First-principles data

* the gas-phase reaction V(NtBu)Et3 → V(NtBu)Et2 + Et: a collision-limit estimate on r2SCAN-D4//PBE0-D3(BJ) (remark: not checked against measurements) upper limit of log10 k∞ (k∞ in s⁻¹) at 200 °C -4.1, upper limit of log10 k∞ (k∞ in s⁻¹) at 300 °C 0.0, upper limit of log10 k∞ (k∞ in s⁻¹) at 400 °C 2.9
* the gas-phase reaction SbMe → Sb + Me: a collision-limit estimate on ωB97M(2)//PBE0-D3(BJ) (remark: not checked against measurements) upper limit of log10 k∞ (k∞ in s⁻¹) at 200 °C -7.2, upper limit of log10 k∞ (k∞ in s⁻¹) at 300 °C -3.2, upper limit of log10 k∞ (k∞ in s⁻¹) at 400 °C -0.3
* the gas-phase reaction AlF(OH)2 → Al(OH)2 + F: a collision-limit estimate on ωB97M-V//PBE0-D3(BJ) (remark: not checked against measurements) upper limit of log10 k∞ (k∞ in s⁻¹) at 200 °C -55.6, upper limit of log10 k∞ (k∞ in s⁻¹) at 300 °C -42.9, upper limit of log10 k∞ (k∞ in s⁻¹) at 400 °C -34.1
* the gas-phase reaction Ga(iPr-amd)3 → Ga(iPr-amd)2 + iPr-amd, iPr-amd: N,N'-diisopropylacetamidinato: a collision-limit estimate on r2SCAN-D4//PBE0-D3(BJ) (remark: not checked against measurements) upper limit of log10 k∞ (k∞ in s⁻¹) at 200 °C -13.8, upper limit of log10 k∞ (k∞ in s⁻¹) at 300 °C -7.5, upper limit of log10 k∞ (k∞ in s⁻¹) at 400 °C -3.1
* gas-phase reaction LaEt3 → LaEt2 + Et: a collision-limit estimate on ωB97M-V//PBE0-D3(BJ) (remark: not checked against measurements) upper limit of log10 k∞ (k∞ in s⁻¹) at 200 °C -9.9, upper limit of log10 k∞ (k∞ in s⁻¹) at 300 °C -4.7, upper limit of log10 k∞ (k∞ in s⁻¹) at 400 °C -1.0
* gas-phase reaction GeF3Cl → GeF3 + Cl: a collision-limit estimate on CCSD(T)//PBE0-D3(BJ) (remark: not checked against measurements) upper limit of log10 k∞ (k∞ in s⁻¹) at 200 °C -26.6, upper limit of log10 k∞ (k∞ in s⁻¹) at 300 °C -19.0, upper limit of log10 k∞ (k∞ in s⁻¹) at 400 °C -13.6
* gas-phase reaction Sc(SiMe3)Cl2 → ScCl2 + SiMe3: a collision-limit estimate on PBE0-D3(BJ) (remark: not checked against measurements) upper limit of log10 k∞ (k∞ in s⁻¹) at 200 °C -5.0, upper limit of log10 k∞ (k∞ in s⁻¹) at 300 °C -0.9, upper limit of log10 k∞ (k∞ in s⁻¹) at 400 °C 1.9
* gas-phase reaction InH2Ph → InH2 + Ph: a collision-limit estimate on r2SCAN-D4//PBE0-D3(BJ) (remark: not checked against measurements) upper limit of log10 k∞ (k∞ in s⁻¹) at 200 °C -13.0, upper limit of log10 k∞ (k∞ in s⁻¹) at 300 °C -7.6, upper limit of log10 k∞ (k∞ in s⁻¹) at 400 °C -3.8
* gas-phase reaction SiBr4 → SiBr3 + Br: a collision-limit estimate on r2SCAN-D4//PBE0-D3(BJ) (remark: not checked against measurements) upper limit of log10 k∞ (k∞ in s⁻¹) at 200 °C -21.0, upper limit of log10 k∞ (k∞ in s⁻¹) at 300 °C -14.3, upper limit of log10 k∞ (k∞ in s⁻¹) at 400 °C -9.5
* gas-phase reaction Pd(tfac)2 → Pd(tfac) + tfac, tfac: trifluoroacetylacetonato: a collision-limit estimate on r2SCAN-D4//PBE0-D3(BJ) (remark: not checked against measurements) upper limit of log10 k∞ (k∞ in s⁻¹) at 200 °C -18.8, upper limit of log10 k∞ (k∞ in s⁻¹) at 300 °C -11.6, upper limit of log10 k∞ (k∞ in s⁻¹) at 400 °C -6.6
* gas-phase reaction SiCl3(OMe) → SiCl3 + OMe: a collision-limit estimate on r2SCAN-D4//PBE0-D3(BJ) (remark: not checked against measurements) upper limit of log10 k∞ (k∞ in s⁻¹) at 200 °C -31.0, upper limit of log10 k∞ (k∞ in s⁻¹) at 300 °C -22.3, upper limit of log10 k∞ (k∞ in s⁻¹) at 400 °C -16.2
* gas-phase reaction AlMe(OMe)2 → AlMe(OMe) + OMe: a collision-limit estimate on CCSD(T)//PBE0-D3(BJ) (remark: not checked against measurements) upper limit of log10 k∞ (k∞ in s⁻¹) at 200 °C -35.0, upper limit of log10 k∞ (k∞ in s⁻¹) at 300 °C -25.6, upper limit of log10 k∞ (k∞ in s⁻¹) at 400 °C -19.1